DFT results

Formula, Symmetry, Theory, Remark, Mixing enthalpy with respect to Pm WMoS₂Se₂ and Pm WMoTe₂Se₂ [meV per atom]
W2Mo2TeS3Se4, Pm, revTPSS, doubtful: it includes the strain energy of another functional's geometry, 9.355